Simulation summary

monoclinic HfO₂ (No. 14), O vacancy, S = 1/2 center of charge -1 and roughly C1 symmetry, on the O site coordinated by 4 Hf at 2.20 Å on average by HSE06 → net spin on all the Hf atoms 0.70 electrons, net spin on all the O atoms 0.30 electrons